Q: What does DFT (r2SCAN) give for LaNbO4 [I41/a]?
A: The ΔH_f is -3.42 eV atom⁻¹.

Task: estimate the DFT (r2SCAN) result for ZnB4N4 [P-3m1, trigonal].
Answer: ΔH_f -1.19 eV atom⁻¹

Q: What does DFT (r2SCAN) give for CrAlFeO4 [Imma, orthorhombic]?
A: The ΔH_f is -2.43 eV atom⁻¹.

Q: What does r2SCAN+rVV10 give for Zr3Sc4CsN8 [P-6m2, hexagonal]?
A: The ΔH_f is -1.93 eV atom⁻¹.

Task: estimate the r2SCAN+U result for V4AlMg2LiO8 [I4/mmm, tetragonal].
Answer: ΔH_f -2.56 eV atom⁻¹

Q: What does DFT (r2SCAN) give for Nb2RePtB5 [P-3m1]?
A: The ΔH_f is -0.49 eV atom⁻¹.

Task: estimate the DFT (r2SCAN) result for tetragonal Ba2YCu3O6 [P4/mmm].
Answer: ΔH_f -2.06 eV atom⁻¹

Q: What does DFT (r2SCAN) give for Th2Sc3CsS6 [P-3m1, trigonal]?
A: The ΔH_f is -1.99 eV atom⁻¹.